Calculated properties

## RbLiCuAs (P21/m, No. 11), biaxial ε∥ = +3%, (001) plane
GLLB-SC results
electron effective mass: 0.43 m_0

## Sb2S3, 2D slab, constrained to the Sb2Se3 lattice
DFT (PBEsol) results
remark: doubtful: it relaxed to a cell whose proportions differ from the given one's by over 8%
calculated Eg: 0.8 eV

## NaCdF3 (R3c), -2% uniaxial strain along [11-20]
DFT (PBEsol) results
median energy of optical transitions: 11.18 eV
E(ε) − E(0): 1.019 meV atom⁻¹
uniaxial stress (+ tensile, − compressive): -0.965 GPa

## CS2 (Cmce), -2.4% biaxial strain in the (001) plane
rVV10 results
cell volume per atom: 24 Å3/atom

## Ni2CuAl (P2/m, No. 10)
LAK results
density of states within about 0.2 eV of the Fermi energy: 0.687 states/eV per atom

## TaMnNi5Rh (Pmmm, No. 47), under uniaxial strain of -0.8% in the [010] direction
DFT (PBEsol) results
calculated Eg: 0.0 eV

## FrLiHgS2 (I-4m2, No. 119)
DFT (PBEsol) results
imaginary part of the refractive index at 193 nm: 1.697

## Fe3CoPt2 (C2/m, No. 12)
SevenNet-0 (machine-learned potential) results
ΔEf: -0.1 eV atom⁻¹

## Al2GeSe (I-42d, No. 122), biaxial ε∥ = -0.8%, (001) plane
optB88-vdW results
cell volume per atom: 25 Å3/atom

## PdNiAuIn (Pmmm, No. 47)
PET-OMat-S (machine-learned potential) results
Hill-averaged shear modulus GH: 49.93 GPa
aggregate Young's modulus Y (VRH): 133.8 GPa
Poisson's ratio (Voigt–Reuss–Hill average): 0.340
polycrystalline longitudinal elastic wave velocity vl: 4.080 km/s
shear sound speed (polycrystalline): 2.010 km/s
Debye temperature ΘD from the average sound velocity: 266.6 K

## Au3TaTe4 (P-42m, No. 111), biaxial ε∥ = -1%, (001) plane
r2SCAN meta-GGA results
cell volume per atom: 29 Å3/atom

## BaPtO3 (P6322, No. 182)
DFT (PBEsol) results
reciprocal of the direction-averaged inverse hole effective mass: 1.903 m_0

## RbCO (I4/mmm)
MACE-MPA-0 (machine-learned potential) results
cell volume per atom: 20 Å3/atom

## Heusler MnCo2Ge, biaxial ε∥ = -0.8%, (001) plane
HSE06 hybrid DFT results
net magnetic moment μ: 1.3 μB/atom
experiment: unstrained MnCo2Ge (Fm-3m): saturation moment per atom = 1.27 μB (low temperature compared to Tc, SQUID magnetometry)

## K2CoTe2 (Ibam), spins alternating (010) planes
HSE06 hybrid DFT results
net magnetic moment μ: 0.0 μB/atom

## Fe2Co3Ni4 (C2/m)
r2SCAN meta-GGA results
cell volume per atom: 11 Å3/atom